Computed values

orthorhombic ordered SrBa1.5Ca0.5NSb [Fmmm]
functional: PET-OMat-S (machine-learned potential)
compression modulus: 41 GPa

tetragonal Ta2Nb [I4/mmm]
functional: TASK
N(E) within ~0.2 eV of E_F: 1.272 states/eV per atom
mean Fermi speed: 5.292 10⁵ m/s

BiSe2 [C2/m], sheet, 3 layers
functional: LAK
theoretical band gap: 1.3 eV

triclinic ordered PtS0.75Se0.75Te0.5 [P1]
functional: r2SCAN+D3(BJ)+SOC
N(E) within ~0.4 eV of E_F: 0.281 states/eV per atom

trigonal ordered PtS0.2Se1.8 [P3m1]
functional: r2SCAN+D3(BJ)
remark: doubtful
N(E) within ~0.4 eV of E_F: 0.211 states/eV per atom

(100) tetragonal Cs2PbCl2At2 surface [I4/mmm], 8.5 Å film
functional: HSEsol
E_vac − E_CBM: 2.6 eV

hexagonal Zr5AlSn3 [P63/mcm], neutral Sn_i defect, 36-atom cell
functional: hybrid DFT (HSE06)
N(E) within ~0.4 eV of E_F: 0.455 states/eV per atom

ZrAgAl [P-62m]
functional: PET-OMAD-S (machine-learned potential)
remark: without LO-TO splitting
highest phonon wavenumber at q = 0 (without LO–TO splitting): 312 cm^-1

Ti12ZnGa3 [P4/mmm], neutral Ti vacancy (site 2 of 5), 32-atom cell, from the pure elements
functional: DFT-PBEsol
formation energy E_f: 1.8 eV

tetragonal Mo5Al3 [I4/mcm]
functional: vdW-DF3-opt2
remark: doubtful: it includes the strain energy of another functional's geometry
E_f: -0.1 eV atom⁻¹

MoPt2 [Cmcm]
functional: v2-sregTM
N(E) within ~0.4 eV of E_F: 0.583 states/eV per atom

Y2Al3Si2 [C2/m]
functional: WC
N(E) within ~0.2 eV of E_F: 0.297 states/eV per atom

Mg2Rh3In [Cmmm]
functional: DFT-PBEsol
θ_D from elastic constants: 394.7 K

KAuC2 [P4/mmm], (110) surface, 12.0 Å film
functional: TPSS
VBM depth below vacuum: 4.9 eV

(010) orthorhombic Mg4La2IrRh surface [Amm2], 10.4 Å film
functional: HSE12s
theoretical band gap: 0.0 eV

monoclinic InBiO4 [P2/c], N_O defect (next to 2 Bi and 1 In), 1 in 16
functional: DFT (r2SCAN)
total spin magnetic moment of the cell: 1 Bohr magnetons
maximum site-projected spin moment: 0.842 Bohr magnetons